First-principles data

At the r²SCAN+U level, BiCoO5As in P-1 shows a mean on-site force constant Φii of Bi of 225 N/m, a mean on-site force constant Φii of Co of 157 N/m, a mean on-site force constant Φii of As of 755 N/m and a mean on-site force constant Φii of O of 233 N/m.
At the r2SCAN level, Cu2Sc in I4/mmm shows a mean on-site force constant Φii of Sc of 141 N/m and a mean on-site force constant Φii of Cu of 73 N/m.
At the r²SCAN+rVV10 level, Ba2SiTe4 in P21/m shows a mean on-site force constant Φii of Ba of 48 N/m, a mean on-site force constant Φii of Si of 188 N/m and a mean on-site force constant Φii of Te of 83 N/m.
At the r2SCAN level, KCr3S5 in C2/m shows a mean on-site force constant Φii of K of 29 N/m, a mean on-site force constant Φii of Cr of 185 N/m and a mean on-site force constant Φii of S of 142 N/m.
At the r2SCAN level, WCuO4 in P-1 shows a mean on-site force constant Φii of Cu of 204 N/m, a mean on-site force constant Φii of W of 810 N/m and a mean on-site force constant Φii of O of 271 N/m.
At the r²SCAN+rVV10 level, AlIn7P8 in F-43m shows a mean on-site force constant Φii of In of 148 N/m, a mean on-site force constant Φii of Al of 150 N/m and a mean on-site force constant Φii of P of 172 N/m.
At the r2SCAN level, VSrSeO6 in P-31c shows a mean on-site force constant Φii of Sr of 93 N/m, a mean on-site force constant Φii of V of 408 N/m, a mean on-site force constant Φii of Se of 587 N/m and a mean on-site force constant Φii of O of 227 N/m.
At the r2SCAN level, Sn3La5 in P6_3/mcm shows a mean on-site force constant Φii of La of 58 N/m and a mean on-site force constant Φii of Sn of 69 N/m.